Simulation summary

[PBEsol on HSE06 geometries] wurtzite AlN (P6₃mc, No. 186), nitrogen-germanium pair (Nᵢ–Ge_{Al}), charge -1, spin 1/2, about Cs symmetry, nucleus: Al with 4 N at 1.87 to 1.89 Å, 4.94 Å from the atom with the most spin, mean of 2 alike (remark: this charge is never the stable one): ²⁷Al quadrupolar coupling constant = 2.10 MHz, spin density integrated over the atom's Voronoi cell = 0.005 electrons
[DD-PBE0 on HSE06 geometries] alpha-Al₂O₃, rhenium incorporated on the aluminum sublattice, charge -1, spin 1/2, about C1 symmetry, nucleus: Al with 6 O at 1.81 to 1.99 Å, 3.51 Å from the atom with the most spin: ²⁷Al quadrupolar coupling constant = -4.17 MHz, spin density integrated over the atom's Voronoi cell = 0.001 electrons